DFT results

We ran LAK on r2SCAN geometries on an O atom (bonded to 1 Ga and 3 Zn; 3.34 Å from the defect) (the lower in coupling of 2 such) at interstitial H (charge -1; as a hydroxyl; nearest metals Zn at 2.4 Å, Ga at 2.4 Å, Zn at 2.4 Å, Zn at 2.6 Å and Ga at 3.2 Å) in amorphous gallium zinc oxide with an atomic Ga:Zn ratio of 1:1 (remark: such values missed their lab check; a learned potential made the glass; metals trap two of the electrons; includes a lasting rearrangement of the glass) and found that its C_Q (e²qQ/h) of ¹⁷O is -2.86 MHz.